Calculations on amorphous indium gallium oxide (In:Ga = 1:1 in atomic ratio) with interstitial hydrogen (charge state +1, OH group bound to Ga (1.88 Å) and In (2.12 Å) through O, H···O distance to the next O 1.69 Å) with r2SCAN meta-GGA (remark: a learned potential made the glass; this method's wavenumbers just missed their lab check) yield a harmonic O-H stretch wavenumber of 3109 cm-1, a O-H bond length of 0.994 Å and a Bader charge of H of 0.63 e.

With transition-state theory on r2SCAN+rVV10, we obtain for an isolated Cu adatom at an Mg-alloyed B-type step edge on Cu(111) (Mg in alternate edge sites) (remark: this method missed its lab check on barriers; the adatom is metastable, as it's lower once it enters or rearranges the surface; the added element's arrangement is assumed; only a scale, as the barrier is under 3 kT) a rate per path of hopping on the terrace (25 °C) of 1.3e+11 s⁻¹, a rate per path of hopping on the terrace (100 °C) of 2.2e+11 s⁻¹, a rate per path of hopping on the terrace (250 °C) of 4.2e+11 s⁻¹ and a rate per path of hopping on the terrace (400 °C) of 5.9e+11 s⁻¹.